Simulation summary

| Crystal | Space group | Case | Functional | Remark | Result |
|---|---|---|---|---|---|
| β-Ga2O3 | C2/m | In on Ga's site next to interstitial Ga, charge +3, on the Ga site with 4 O at 1.84 to 1.87 Å and the Ga site with 6 O at 1.94 to 2.07 Å, atom: Ga with 4 O at 1.75 to 1.90 Å, part of the defect | HSE06 ΔSCF on r2SCAN geometries | such values missed their lab check, which had only other elements | Ga 2p core-level shift with respect to the site-averaged pristine bulk value 1.80 eV |
| amorphous multicomponent oxide with In, Ga and Zn cations in a mole ratio of 1:3:2 | - | Zn atom (bonded to 4 O; 3.84 Å from the defect) at an O vacancy holding two H (charge +2; as one H on metal and a hydroxyl; the missing O was bonded to 2 Ga and 2 Zn; nearest metals Zn at 1.5 Å, Ga at 1.9 Å, Zn at 2.2 Å, Ga at 2.3 Å and Ga at 3.3 Å) | r²SCAN | such values missed their lab check; a learned potential made the glass; the sign means little, as η is near 1 | ⁶⁷Zn quadrupolar coupling constant C_Q 29.8 MHz; EFG asymmetry parameter η 0.99 |
| cleavage of the Si–O bond in the cluster model Si(NH$_2$)(OH)$_2$–OSiH$_3$ of silicon oxynitride by HF$_2$⁻ and NH$_4$⁺ in water | - | 3 further explicit waters, etchant at 1 mol/L, its parts already together, associative path | LC-ωPBE-D3(BJ)/SMD//B3LYP-D4 | this method missed its lab check; the change with temperature is unreliable; probably overstates the barrier, as another protonated group would leave first; a lower path may exist | base-10 logarithm of the per-bond Eyring rate in s⁻¹ at 80 °C and a pre-associated etchant concentration of 1 mol L⁻¹ 3.6 |
| isolated W adatom on Cu(111) covered with 0.25 ML of I | - | - | r2SCAN+rVV10 | this method missed its lab check on metal adatoms; the adatom is metastable, as it's lower once it enters or rearranges the surface; functionals disagree on its spin; the added element's arrangement is assumed | adsorption energy referenced to the isolated gas-phase atom (negative if bound) -4.814 eV |
| gaseous Ni(N2) | - | name: (dinitrogen)nickel | binary-encounter-Bethe (BEB) theory on G0W0 levels//ωB97X-D3(BJ) | not checked against measurements | total electron ionization (EI) cross-section maximum 8.96 Å²; electron impact energy at maximum σ$_{ion}$ 102 eV |
| amorphous In-Ga oxide (In:Ga = 1:2) | - | O atom (bonded to 3 In and 1 Ga; 3.98 Å from the defect) at interstitial H (charge -1; as H on metal; nearest metals Ga at 1.8 Å, In at 2.0 Å, In at 2.7 Å, Ga at 3.2 Å and In at 3.4 Å) | r²SCAN | such values missed their lab check; a learned potential made the glass; usually not the lowest form at this charge | oxygen-17 quadrupolar coupling C_Q 3.05 MHz; EFG asymmetry parameter η 0.60 |
| gallium nitride | - | zinc-on-gallium substitution paired with a nitrogen monovacancy, charge +1, spin 1/2, about Cs symmetry, nucleus: Ga with 3 N at 1.89 Å, 3.51 Å from the atom with the most spin | HSE | this charge is never the stable one; the isotropic part lacks core polarization | smallest-magnitude principal value of the ⁶⁹Ga hyperfine tensor -0.98 MHz; ⁶⁹Ga principal hyperfine coupling constant (second largest in magnitude) -1.16 MHz; principal value of A(⁶⁹Ga) with the greatest magnitude 72.6 MHz |
| gas-phase dissociative ionization e⁻ + LaCp2(SH) → LaCp(SH)⁺ + Cp + 2 e⁻ | - | - | ωB97M-V//ωB97X-D3(BJ) | not checked against measurements | thermochemical threshold E$_{th}$(0 K) 9.51 eV |
| amorphous In-Ga-Zn oxide (In:Ga:Zn = 3:2:1) | - | Ga atom (with a share of the trapped electrons; neighbours O at 1.88, 1.91 and 1.94 Å; nearest metal Ga at 2.38 Å; 1.73 Å from the defect) at an O vacancy holding one H (charge -1; as H on metal; the missing O was bonded to 2 In and 2 Ga; nearest metals Ga at 1.6 Å, Ga at 1.7 Å, In at 2.5 Å, In at 2.9 Å and In at 3.5 Å) | r²SCAN | not checked against measurements; a learned potential made the glass; metals trap two of the electrons, and in HSE06 such forms are almost never as stable as charge +1; includes a lasting rearrangement of the glass; without the cell's charged background, about 0.2 eV higher per unit of positive charge; with the core hole its sign may differ | initial-state Ga 1s core-level shift (CLS) from the mean Ga binding energy in the defect-free film 0.14 eV; Ga 1s binding energy shift without final-state effects, relative to the same atom in the absence of the defect -0.11 eV |
| amorphous multicomponent oxide with In, Ga and Zn cations in a mole ratio of 1:1:2 | - | O atom (neighbours Ga at 1.87 Å (which has 4 O), Zn at 1.90 Å (3 O), Zn at 2.00 Å (4 O), Zn at 2.38 Å (4 O)), defect-free, quenched sample 5, 1 eV broadening, energy scale calibrated to ZnO's measured peak | r2SCAN with a full core hole | such values missed their lab check; a learned potential made the glass | oxygen K-edge photoabsorption onset (defined by σ reaching 0.25 Mb) 532.75 eV; center of gravity of the O K-edge absorption from 528 to 548 eV 538.46 eV; O K-edge XANES peak energy (peak 1 of 2) 535.3 eV; energy of the 2nd of 2 peaks in the O K-edge XANES 546.2 eV |
| gaseous MoCpMe2 | - | name: (cyclopentadienyl)dimethylmolybdenum | binary-encounter-Bethe (BEB) theory on G0W0 levels//ωB97X-D3(BJ) | not checked against measurements; a ground state's spin is unsure | total cross section for ionization by electron impact at 8 eV 0.112 Å²; total cross section for ionization by electron impact at 10 eV 1.06 Å²; total cross section for ionization by electron impact at 12 eV 2.71 Å²; total cross section for ionization by electron impact at 15 eV 5.91 Å²; total cross section for ionization by electron impact at 20 eV 11.5 Å²; total cross section for ionization by electron impact at 30 eV 19.2 Å² |
| hexagonal boron nitride | - | carbon-on-nitrogen substitution paired with an oxygen-on-nitrogen substitution, at the measured lattice, charge +1, spin 1/2, about Cs symmetry, nucleus: B with 2 N at 1.43 Å and 1 C at 1.52 Å, 1.52 Å from the atom with the most spin | r2SCAN on HSE06 geometries | in a test radical the isotropic part was over 25% off the all-electron value | ¹¹B isotropic HFCC -20.6 MHz; ¹¹B anisotropic hyperfine constant b (A∥ = a + 2b) -1.46 MHz |